Simulation summary

As measured, MgSiO3 (enstatite, Pbca) has a band gap of 8.8 eV (300 K, normal-incidence specular reflectance). Calculations on magnesium metasilicate post-perovskite with HSE06 yield a calculated least direct gap of 7.13 eV.
Calculations on V_O (q = 0) in samarium palladium oxide Sm₂PdO₄ in No. 64 with r2SCAN (remark: 4f moments left out) yield a change of the net moment by a vacancy of 0.00 μB.
With RPBE, we obtain for the Sc₅PSe₄(001) surface in No. 87 an adsorption energy of whole N2 in RPBE of -0.19 eV.
Calculations on the (0001) surface plane of Lu₂CoGa₃ intermetallic in No. 164 with r2SCAN yield a surface energy of 1.49 J/m².
Calculations on pyrite-type CdSe₂ with an optimally tuned hybrid (PBE-based) yield a tuned share of exact exchange at short range of 28.4 % and a spread of the Wannier function that it's tuned on of 2.89 Å².
With r2SCAN, we obtain for La₃B₂N₄ in No. 71 a formation energy of -1.51 eV per atom.
Calculations on Mn₂Ni intermetallic in No. 71 with r²SCAN+rVV10 yield a bulk modulus of 117 GPa.
Calculations on the Magnéli phase V₆O₁₁(001) surface with r2SCAN yield a surface energy of 1.09 J/m².
With the study of adsorption in HSE06 (starting from r²SCAN's structures), we obtain for the Cu₃SiS₄(101) surface in No. 121 an adsorption energy of OH by HSE06 of 0.54 eV, an adsorption energy of O by HSE06 of 1.05 eV and an adsorption energy of O less that of OH by HSE06 of 0.51 eV.
With vdW-DF-cx, we obtain for the lead bismuth selenide PbBi₂Se₄ in No. 166 a volume of 28.4 Å³ per atom.
With r2SCAN, we obtain for Rh3CuZn4 in I4/mmm a formation energy of -0.41 eV per atom.
Calculations on the LiSr₃Zr₄(AsO₄)₈(111) surface in No. 1 with r2SCAN (remark: may be polar) yield a surface energy of 0.53 J/m².
Calculations on the (001) surface of AlTaO4 in C2/m with r2SCAN yield an adsorption energy of NH3 on a metal or metalloid ion of -1.14 eV.
With r2SCAN, we obtain for Pd7SnSb2 in P21/m a density of 10.88 g/cm³, an energy above competing phases of 52 meV/atom, a cohesive energy of 4.13 eV/atom and a states at Fermi level of 0.37 per eV per atom.
Calculations on the scandium gallium telluride ScGaTe₃ in No. 36 with rev-vdW-DF2 yield a density of 5.33 g/cm³ and an energy above competing phases of 19 meV/atom.
With band alignment in G0W0 (on r²SCAN's bands), we obtain for the (001) surface plane of erbium bismuth oxide ErBiO₃ in No. 73 (against: water) (remark: about 0.9 eV more on a face of like energy; a learned potential puts a cut that couldn't be used 0.12 J/m² lower; 4f levels left out) an ionisation energy by G0W0 of 4.76 eV, an electron affinity by G0W0 of 1.14 eV, a margin for making oxygen at pH 7 by G0W0 of -0.49 eV and a limiting margin for splitting neutral water by G0W0 at the most stable face of -0.49 eV.